Within r2SCAN ΔSCF on r2SCAN+rVV10 geometries, a Si atom (bonded to 3 H and N, and to O of the surface) of intact adsorbed SiH3(NiPr2) on pristine (1̄11) facet of m-HfO₂ (adsorbed at an areal density of 0.76/nm²) (remark: its lab check passed, but had no case like this; at best metastable, as a reacted form is lower) is found to have a BE(Si 2p3/2) relative to E_vac of the surface prior to adsorption (single-line experimental calibration) of 105.72 eV.
Within ωB97M-V//r2SCAN+rVV10, the etch reaction SnO2(s) + 4 Htfac(g) → Sn(tfac)4(g) + 2 H2O(g) (tfac = trifluoroacetylacetonate) of SnO₂ (bulk) in P42/mnm (remark: only r2SCAN+rVV10 has a lab check's verdict) is found to have a ΔE_overall per atom removed of 0.69 eV.
A surface O atom (bonded to 2 Ga, and to Zn of the adsorbate; 0.1 Å below the adsorbate-free surface's top heavy atom) beside reacted ZnEt2 (split into C2H5Zn (on Ga and O) and C2H5 (on Ga)) on clean β-Ga₂O₃(010) slab (adsorbed at an areal density of 0.73/nm²) was studied in r2SCAN+rVV10 (remark: the surface is metastable, as it has a lower form; other products may be lower), where its smallest bond length d(O–Ga) equals 1.89 Å, its maximum O–Ga bond length equals 1.90 Å and its O–Zn bond length to the adsorbate equals 1.88 Å.
Within HSE06 on r2SCAN geometries, an In atom (bonded to 7 O; 3.89 Å from the defect) at interstitial H (charge -1; as H on metal; nearest metals In at 1.8 Å, Zn at 2.2 Å, Zn at 2.5 Å, In at 2.7 Å and In at 3.0 Å) in amorphous ternary oxide containing indium and zinc in a mole ratio of 2 to 1 (remark: such values missed their lab check, which had only other elements; a learned potential made the glass; usually not the lowest form at this charge; includes a lasting rearrangement of the glass) is found to have an indium-115 quadrupolar coupling C_Q of -93 MHz.